Computed values

According to DFT-PBEsol, tetragonal TlCd (space group P4/mmm, #123) has a density of states within about 0.4 eV of the Fermi level of 0.419 states/eV per atom, a Drude plasma energy (mean over directions) of 9.265 eV, a Drude plasma energy (in the basal plane) of 9.261 eV, a Drude plasma energy (along c) of 9.275 eV, a resistivity times mean free path, ρλ (mean over directions) of 7.902 10⁻¹⁶ Ω m² and a resistivity times mean free path, ρλ (in the basal plane) of 7.939 10⁻¹⁶ Ω m².
According to DFT (LDA), trigonal Mo₃TiS₅Se₃ (space group P3m1, #156) (same cell size and shape as Hf₃TiS₅Se₃) has a density of states within about 0.4 eV of the Fermi level of 0.873 states/eV per atom.
At the DFT-PBEsol level, monoclinic PdNiGeSi (space group Pm, #6) shows a density of states within about 0.4 eV of the Fermi level of 0.281 states/eV per atom.
According to DFT-PBE, tetragonal La₅Si₃ (space group I4/mcm, #140) has a density of states within about 0.4 eV of the Fermi level of 1.017 states/eV per atom.
According to PBEsol+D3(BJ), trigonal CuCd₅O₆ (space group P31m, #157) (remark: doubtful) has a density of states within about 0.4 eV of the Fermi level of 0.327 states/eV per atom and a spin polarisation near the Fermi level of -64.75 %.
According to DFT-PBEsol, monoclinic TiMoN₂ (space group Cc, #9) (under biaxial strain of -0.75% in the (100) plane) has a density of states within about 0.4 eV of the Fermi level of 0.400 states/eV per atom, an energy relative to the unstrained cell of 2.483 meV/atom and a mean in-plane stress, positive in tension of -4.926 GPa.
According to DFT-PBEsol, cubic ZnMn₂Se₄ (space group Fd3̄m, #227) (remark: doubtful) has a density of states within about 0.4 eV of the Fermi level of 0.525 states/eV per atom and a spin polarisation near the Fermi level of 25.92 %.
At the DFT-PBE level, trigonal ZrTaNb₄N₆ (space group P3m1, #156) (P = 20 GPa) shows a density of states within about 0.4 eV of the Fermi level of 0.416 states/eV per atom.
According to DFT-PBEsol, monoclinic Ti₄V₃N₇ (space group C2/m, #12) (+2% uniaxial deformation along [100], cell otherwise fixed) has a density of states within about 0.4 eV of the Fermi level of 0.505 states/eV per atom, an energy relative to the unstrained cell of 5.661 meV/atom and a uniaxial stress, positive in tension of 10.00 GPa.
At the DFT-PBE level, orthorhombic Al₃Ga₃N₄As₂ (space group Amm2, #38) (P = 20 GPa) shows a density of states within about 0.4 eV of the Fermi level of 0.193 states/eV per atom.
According to DFT-PBE, orthorhombic La₂Ag₃Pd₃Al₄ (space group Amm2, #38) has a density of states within about 0.4 eV of the Fermi level of 0.539 states/eV per atom.
At the DFT (r2SCAN) level, monoclinic HfZr₆TiN₈ (space group P2/m, #10) (-3% strain applied along the [010] axis) shows a density of states within about 0.4 eV of the Fermi level of 0.314 states/eV per atom, an energy relative to the unstrained cell of 13.29 meV/atom and a uniaxial stress, positive in tension of -12.14 GPa.
At the DFT-PBE level, HfZrTi2N4 (space group Cmme) shows a density of states within about 0.4 eV of the Fermi level of 0.399 states/eV per atom and an energy relative to the I-4m2 order of -4.628 meV/atom.
At the DFT (r2SCAN) level, V2AgO4 (space group I41/amd) (no spin) (remark: doubtful) shows a density of states within about 0.4 eV of the Fermi level of 0.992 states/eV per atom.
At the DFT-PBEsol level, tetragonal Hf₃Nb₃CN₅ (space group P4mm, #99) shows a density of states within about 0.4 eV of the Fermi level of 0.370 states/eV per atom.
At the DFT-PBEsol level, Pt8GeSi7 (space group Cm) (+0.5% biaxial strain in the (010) plane) shows a density of states within about 0.4 eV of the Fermi level of 0.254 states/eV per atom, an energy relative to the unstrained cell of 0.592 meV/atom and a mean in-plane stress, positive in tension of 1.149 GPa.
At the r2SCAN+D3(BJ) level, B6N5As (space group Cm) shows a density of states within about 0.4 eV of the Fermi level of 0.108 states/eV per atom.
At the rev-vdW-DF2 level, orthorhombic Ti₂TaMoSe₈ (space group Pmm2, #25) (under biaxial strain of +1.2% in the (010) plane) shows a density of states within about 0.4 eV of the Fermi level of 0.543 states/eV per atom, an energy relative to the unstrained cell of 3.246 meV/atom and a mean in-plane stress, positive in tension of 2.064 GPa.
According to DFT-PBEsol, hexagonal Ba₃ReH₇ (space group P6₃/mmc, #194) (same cell size and shape as Ca₃ReH₇) has a density of states within about 0.4 eV of the Fermi level of 0.242 states/eV per atom.
According to DFT-PBE, tetragonal Nb₃Si (space group I4̄, #82) has a density of states within about 0.4 eV of the Fermi level of 0.825 states/eV per atom.
At the DFT-PBE level, trigonal Ru₂IrCo (space group P3m1, #156) (under biaxial strain of +1% in the (0001) plane) shows a density of states within about 0.4 eV of the Fermi level of 1.047 states/eV per atom, a spin polarisation near the Fermi level of -7.99 %, a largest spin moment on one atom of 1.795 μB, an energy relative to the unstrained cell of 4.887 meV/atom and a mean in-plane stress, positive in tension of 5.728 GPa.
According to DFT-PBEsol, orthorhombic HfNbTi₂O₈ (space group Pmmm, #47) (+2% biaxial strain in (001), no Poisson relaxation) has a density of states within about 0.4 eV of the Fermi level of 0.445 states/eV per atom, an energy relative to the unstrained cell of 15.72 meV/atom and a mean in-plane stress, positive in tension of 11.10 GPa.
At the DFT-PBE level, monoclinic Sr₃Nb₂S₇ (space group C2/m, #12) (remark: doubtful) shows a density of states within about 0.4 eV of the Fermi level of 0.274 states/eV per atom.
According to DFT-PBE, orthorhombic Ni₅AuZn₆ (space group Pmmm, #47) has a density of states within about 0.4 eV of the Fermi level of 0.373 states/eV per atom.
According to GFN1-xTB (tight binding), hexagonal ReMo₃S₈ (space group P6̄m2, #187) (remark: doubtful: it relaxed to a cell whose proportions differ from the given one's by over 8%) has a density of states within about 0.4 eV of the Fermi level of 0.209 states/eV per atom, a shear modulus (Hill average) of 18.82 GPa, a Young's modulus (Hill average) of 50.55 GPa, an elastic constant C11 of 134.9 GPa, an elastic constant C12 of 61.34 GPa and an elastic constant C13 of 11.93 GPa.
According to DFT-PBEsol, trigonal ordered Ta₀.₂₅Nb₀.₇₅Co₂ (space group P3m1, #156) (spin-unpolarized) has a density of states within about 0.4 eV of the Fermi level of 1.469 states/eV per atom and an energy relative to the ferromagnetic start of 0.75 meV per Co atom.
At the DFT (LDA) level, MoCoAl10 (space group R-3) (-1% uniaxial strain along [1-100]) shows a density of states within about 0.4 eV of the Fermi level of 0.456 states/eV per atom, an energy relative to the unstrained cell of 0.446 meV/atom and a uniaxial stress, positive in tension of -1.064 GPa.
According to PBE+D3(BJ), trigonal Ta₂NbMoSe₈ (space group P3m1, #156) (remark: doubtful) has a density of states within about 0.4 eV of the Fermi level of 0.518 states/eV per atom.
According to DFT (r2SCAN), hexagonal MgRh₆P₄ (space group P6̄m2, #187) (under biaxial strain of +1% in the (0001) plane) has a density of states within about 0.4 eV of the Fermi level of 0.431 states/eV per atom, an energy relative to the unstrained cell of 2.443 meV/atom and a mean in-plane stress, positive in tension of 2.884 GPa.
At the DFT-PBE level, orthorhombic CoNi₇Al₈ (space group Pmmm, #47) (under biaxial strain of +1% in the (001) plane) shows a density of states within about 0.4 eV of the Fermi level of 0.473 states/eV per atom, a spin polarisation near the Fermi level of -3.31 %, a largest spin moment on one atom of 0.536 μB, an energy relative to the unstrained cell of 1.250 meV/atom and a mean in-plane stress, positive in tension of 1.855 GPa.
At the DFT-PBE level, Hf2S2TeSe (space group P3m1) shows a density of states within about 0.4 eV of the Fermi level of 0.154 states/eV per atom.
At the rev-vdW-DF2 level, orthorhombic Ag₂Co₂AlGaO₆ (space group Pmm2, #25) (FM state) shows a density of states within about 0.4 eV of the Fermi level of 0.414 states/eV per atom, a spin polarisation near the Fermi level of -87.53 % and a largest spin moment on one atom of 2.523 μB.